Within PBEsol, the band of the O-H stretch of weakly hydrogen-bonded OH bonded to Si (the higher in wavenumber of 2 such; 2 modes per cell) at the reacting site before the step O-H* + SiMe2(NMe2)2 → O-SiMe2(NMe2)* + HNMe2 on α-cristobalite SiO2(101) surface with 4.9 single silanol groups per nm² (1.6 nm² cell) (remark: not checked against measurements; rough, from few k-points) is found to have an IR intensity per cell summed over both in-plane directions of 790 km/mol.

The band of the symmetric N-H stretch of NH2 bonded to Ge (one mode per cell) at the reacting site after the step NH3(g) → NH2* + H* (at neighbouring atoms of two dimers in one row (bare Ge and bare Ge)) on clean 2×1-reconstructed Si(001) surface (2.4 nm² cell) was studied in r2SCAN+rVV10 (remark: not checked against measurements; the product may have lower forms), where its integrated IR absorption intensity per cell, polarised along the surface normal equals 2.3 km/mol.